Calculated properties

At the HSE06 level, Sr2Zn2Al in Immm, No. 71 shows an average volume per atom of 27 Å³/atom. At the rSCAN level, TiSn3C4 in P3m1, No. 156 shows an average volume per atom of 15 Å³/atom. According to r²SCAN, ScAlF6 in Fm-3m, No. 225 (remark: doubtful) has a hole conductivity effective mass (directional harmonic mean) of 2.998 m₀. According to HSE06, Na4GaBr5 in I4/m, No. 87 (remark: without LO-TO splitting) has a highest-frequency Γ mode without LO–TO splitting of 156 cm^-1. At the HSE06 level, V5Pd in P4/mmm, No. 123 shows a calculated band gap of 0.0 eV. At the HSE06 level, BaSr3SbBr5 in Imm2, No. 44 (-2.4% biaxial strain in the (010) plane) shows a calculated Eg (direct) of 1.923 eV. At the PBEsol level, NbSe2 in P6_3/mmc, No. 194 (on the lattice of CuSe2) shows a ρ0 × λ (∥ c) of 10.89 10⁻¹⁶ Ω m². At the r²SCAN level, Sr2ScO3Cl in P4/nmm (-3% uniaxial strain along [110]) shows a lowest q = 0 optical phonon frequency ν_opt (minus sign if imaginary) of 53.11 cm^-1, a direction-averaged optical dielectric constant of 3.581 and a n_avg (long-wavelength limit, mean over directions) of 1.892. At the HSE06 level, Ru4GeSi3 in R3, No. 146 shows a calculated Eg (direct) of 0.805 eV. According to HSE06, GaB3N3As in R3m, No. 160 has a calculated band gap of 0.0 eV. According to r²SCAN+D3(BJ), Nb2TiSnS8 in P-1, No. 2 (remark: doubtful: the cell and its end members may not have kept one structure) has an E_mix (ref. NbSnS4 and NbTiS4, both C2/m) of 33.18 meV/atom. At the vdW-DF-cx level, AgCu in Pm-3m, No. 221 (on the lattice of PdCu) shows an electronic DOS in a window of about ±0.2 eV centered on the Fermi energy of 0.281 states/eV per atom.